First-principles data

At the r2SCAN meta-GGA level, NiFe2Ge2 in Pmma shows a computed band gap Eg of 0.00 eV.
According to HSE06 hybrid DFT, Ge3As2Se6 in R-3m has a computed band gap Eg of 0.57 eV.
At the HSE06 hybrid DFT level, InPa2Se6 in C2/m shows a computed band gap Eg of 0.00 eV.
According to HSE06 hybrid DFT, Cu2LiNaI4 in I-42m has a computed band gap Eg of 3.43 eV.
According to HSE06 hybrid DFT, SnP4O12 in C2/c has a computed band gap Eg of 4.99 eV.
At the HSE06 hybrid DFT level, PdHgCuO4 in Imma shows a computed band gap Eg of 1.72 eV.
At the r2SCAN+rVV10 level, C6H3B3F9K3 in P-1 shows a computed band gap Eg of 4.96 eV.
According to HSE06 hybrid DFT, PdCdLiF6 in P4_2nm has a computed band gap Eg of 2.40 eV.
According to r2SCAN meta-GGA, YGaO3 in P63/mmc has a computed band gap Eg of 3.29 eV.
At the r2SCAN meta-GGA level, WPt2Zn in P4/mmm shows a computed band gap Eg of 0.00 eV.
At the HSE06 hybrid DFT level, IrNiF6 in P-31c shows a computed band gap Eg of 2.03 eV.
According to HSE06 hybrid DFT, TcSc6O12 in R-3 has a computed band gap Eg of 1.77 eV.